First-principles data

formula, symmetry, system, method, remark, result
stannite Cu2HgGeS4, I-42m, Cu vacancy, r2SCAN with HSE06 band edges, -, (0/-) thermodynamic transition level above the valence band edge 0.04 eV; (0/-) thermodynamic transition level below the conduction band edge 1.05 eV
ZnGaInO4, P2/m, "nearest-neighbor N_O–Si_Ga pair, long-range-ordered alloy", PBE0, -, (3+/2+) thermodynamic transition level above the valence band edge 1.02 eV; (2+/+) thermodynamic transition level above the valence band edge 1.07 eV; (+/0) thermodynamic transition level above the valence band edge 1.89 eV
ordered Mg0.8Zn0.2O, C2/m, H_i, DD-RSH-CAM, -, (+/-) thermodynamic transition level above the valence band edge 5.71 eV; (+/-) thermodynamic transition level below the conduction band edge 1.59 eV
Zr3Ca2O8, C2/m, Ce_Ca, r2SCAN with HSE06 band edges, further charges may be stable, (2+/+) thermodynamic transition level above the valence band edge 2.81 eV; (2+/+) thermodynamic transition level below the conduction band edge 2.58 eV; (+/0) thermodynamic transition level above the valence band edge 5.22 eV; (+/0) thermodynamic transition level below the conduction band edge 0.18 eV
AlAsO4, P3121, interstitial O, r2SCAN with HSE06 band edges, -, (+/0) thermodynamic transition level above the valence band edge 1.62 eV; (+/0) thermodynamic transition level below the conduction band edge 4.66 eV; (0/-) thermodynamic transition level above the valence band edge 3.50 eV; (0/-) thermodynamic transition level below the conduction band edge 2.78 eV; (-/2-) thermodynamic transition level above the valence band edge 4.18 eV; (-/2-) thermodynamic transition level below the conduction band edge 2.10 eV
ScYO3, P63cm, O_i, r2SCAN with HSE06 band edges, -, (+/0) thermodynamic transition level above the valence band edge 0.79 eV; (+/0) thermodynamic transition level below the conduction band edge 4.09 eV; (0/2-) thermodynamic transition level above the valence band edge 1.93 eV; (0/2-) thermodynamic transition level below the conduction band edge 2.95 eV
cubic Y2O3, -, nearest-neighbor Al_Y–Ge_Y pair, r2SCAN, some electrons of Al_Y–Ge_Y(-3) may be the host's own, (-/3-) thermodynamic transition level above the valence band edge 4.50 eV
diamond cubic Si, Fd-3m, nearest-neighbor Zn_Si–Li_i pair, HSE06, -, (0/-) thermodynamic transition level above the valence band edge 0.24 eV; (0/-) thermodynamic transition level below the conduction band edge 0.90 eV